First-principles data

formula, symmetry, theory, result
V(PO4)F, P-1, r²SCAN+U, hole mass (at 26° from a) 4.2 m_e; hole mass (at 8° from [10−1]) 7.8 m_e
CuP3O9, Cc, r2SCAN meta-GGA, hole mass (at 17° from a) 2.1 m_e; hole mass (along b) 5.3 m_e; hole mass (at 17° from the normal to the ab plane) 6.9 m_e
K3Ru2O6, R3, r2SCAN meta-GGA, hole mass (along c) 7.0 m_e
Tl2HgReCl8, P-1, r²SCAN+rVV10, hole mass (along [1−10]) 1.3 m_e
Ba3Al2As4, Pnma, r²SCAN+rVV10, hole mass (along a) 0.91 m_e; hole mass (along c) 1.4 m_e; hole mass (along b) 2.0 m_e
BaAcAgS3, Cmcm, r²SCAN+rVV10, hole mass (along b) 1.2 m_e; hole mass (along a) 1.2 m_e; hole mass (along c) 2.6 m_e
C3H3F3LiNO3S, P21/c, r²SCAN+rVV10, hole mass (at 4° from a) 14 m_e
C13H11BrO5, P-1, r²SCAN+rVV10, hole mass (at 12° from [111]) 7.0 m_e; hole mass (at 6° from [1−11]) 31 m_e
Ba3PuSe7, Imm2, r²SCAN+rVV10, hole mass (along b) 0.61 m_e; hole mass (along a) 1.8 m_e; hole mass (along c) 3.6 m_e
BaAg2RuBr8, P-1, r²SCAN+rVV10, hole mass (at 6° from [111]) 2.0 m_e; hole mass (at 6° from [1−10]) 2.3 m_e; hole mass (at 5° from [11−1]) 7.3 m_e
Cu2Al2TeS3, C2, r2SCAN meta-GGA, hole mass (at 25° from the normal to the ab plane) 0.46 m_e; hole mass (along b) 1.2 m_e; hole mass (at 25° from a) 3.0 m_e
C11H19NO, P-1, r²SCAN+rVV10, hole mass (along a) 3.0 m_e; hole mass (at 10° from b) 5.1 m_e